Calculated properties

| compound | space group | functional | remark | computed smallest direct band-gap energy Eg,dir [eV] |
|---|---|---|---|---|
| InNd₄S₉Sb | P4₃2₁2 | SCAN | 4f levels left out | 2.58 |